DFT results

[HSE06] CaZnHf2N4 (space group Cmcm), In substituting for Zn, 1 in 4 (remark: doubtful: it includes the strain energy of another functional's geometry): substitution energy E_sub = 2.69 eV